We ran DFT (PBE) on the (100) facet of SnSi₂Ge₃ in Pmn2₁ (4.1 Å film, hydrogen-capped) and found that its surface energy referenced to the bulk and molecular H₂ is 0.240 J m-2.
When the (100) facet of Ge₂Si in Pmn2₁ (3.9 Å film, hydrogen-capped) is calculated with RPBE (remark: doubtful: it includes the strain energy of another functional's geometry), the surface energy referenced to the bulk and molecular H₂ is 0.247 J m-2.
When the (001) facet of SiGe in C2/c (9.6 Å film, hydrogen-capped) is calculated with PET-OMAD-S (machine-learned potential), the surface energy referenced to the bulk and molecular H₂ is 0.250 J m-2.
When the (110) surface of diamond cubic Si in Fd-3m (7.7 Å film, hydrogen-capped) is calculated with DFT (PBEsol) (remark: doubtful: it includes the strain energy of another functional's geometry), the surface energy referenced to the bulk and molecular H₂ is 0.180 J m-2.
When the (101̄0) facet of lonsdaleite (C) in P6₃/mmc (17.4 Å film, hydrogen-capped) is calculated with r2SCAN meta-GGA (remark: doubtful: it includes the strain energy of another functional's geometry), the surface energy referenced to the bulk and molecular H₂ is -0.670 J m-2.
We ran DFT (PBEsol) on the (112̄0) facet of SiSn in P3m1 (4.2 Å film, hydrogen-capped) (remark: doubtful: the reference from which the result counts may be unsound) and found that its surface energy referenced to the bulk and molecular H₂ is 0.291 J m-2.
When the (010) facet of SnSi₃ in Fmm2 (9.7 Å film, hydrogen-capped) is calculated with PET-MAD-S 1.6 (machine-learned potential), the surface energy referenced to the bulk and molecular H₂ is 0.388 J m-2.
We ran MACE-MPA-0 (machine-learned potential) on the (001) facet of Ge (14.4 Å film, hydrogen-capped) and found that its surface energy referenced to the bulk and molecular H₂ is 0.564 J m-2.
We ran DFT (PBE) on the (11-20) surface of SnGe2 in P-3m1 (4.3 Å film, hydrogen-capped) and found that its surface energy referenced to the bulk and molecular H₂ is 0.350 J m-2.
When the (001) facet of α-Sn in Fd3̄m (10.0 Å film, hydrogen-capped) is calculated with PBEsol+D3(BJ) (remark: doubtful: it includes the strain energy of another functional's geometry), the surface energy referenced to the bulk and molecular H₂ is 0.723 J m-2.
We ran BLYP+D3 on the (112̄0) facet of wurtzite SiC (6.2 Å film, hydrogen-capped) (remark: doubtful: it includes the strain energy of another functional's geometry) and found that its surface energy referenced to the bulk and molecular H₂ is -0.026 J m-2.
We ran DFT (PBEsol) on the (110) facet of zinc-blende SnGe (6.6 Å film, hydrogen-capped) (remark: doubtful: it includes the strain energy of another functional's geometry) and found that its surface energy referenced to the bulk and molecular H₂ is 0.415 J m-2.
We ran MACE-MPA-0 (machine-learned potential) on the (100) facet of GeSi₅ in Imm2 (7.7 Å film, hydrogen-capped) and found that its surface energy referenced to the bulk and molecular H₂ is 0.070 J m-2.
We ran DFT (PBEsol) on the (001) facet of GeSi₄ in C2/m (8.3 Å film, hydrogen-capped) and found that its surface energy referenced to the bulk and molecular H₂ is 0.283 J m-2.
We ran r2SCAN meta-GGA on the (001) surface of GeSi3 in P2/m (20.1 Å film, hydrogen-capped) (remark: doubtful: it includes the strain energy of another functional's geometry) and found that its surface energy referenced to the bulk and molecular H₂ is 0.262 J m-2.
We ran SevenNet-l3i5 (machine-learned potential) on the (110) facet of Ge₃Si in C2/m (3.8 Å film, hydrogen-capped) and found that its surface energy referenced to the bulk and molecular H₂ is 0.412 J m-2.